DFT results

Pd5NiGe4 (Pm), +0.75% uniaxial strain parallel to [100]
functional: DFT-LDA
density of states within about 0.2 eV of the Fermi level: 0.208 states/eV per atom

MnAgCuAl (F-43m), (001) biaxial strain, ε_∥ = +2%, ε_⊥ = 0
functional: DFT-LDA
density of states within about 0.2 eV of the Fermi level: 0.357 states/eV per atom
mean Fermi velocity: 7.425 10⁵ m/s
spin polarisation near the Fermi level: -7.70 %
largest spin moment on one atom: 3.399 μB
magnetocrystalline anisotropy (positive for an easy axis): 0.003 meV/atom
magnetocrystalline anisotropy per volume (positive for an easy axis): 0.031 MJ/m³

BaSrRh2O6 (P3m1), (0001) in-plane biaxial strain of +1.2%
functional: r2SCAN-L
density of states within about 0.2 eV of the Fermi level: 0.616 states/eV per atom
energy relative to the unstrained cell: 1.451 meV/atom
mean in-plane stress, positive in tension: 1.818 GPa

MnHg3Se4 (P-43m), (111) in-plane biaxial strain of +0.5%
functional: r2SCAN+rVV10
density of states within about 0.2 eV of the Fermi level: 0.035 states/eV per atom
spin polarisation near the Fermi level: 87.03 %
largest spin moment on one atom: 4.363 μB
energy relative to the unstrained cell: 0.338 meV/atom
mean in-plane stress, positive in tension: 0.401 GPa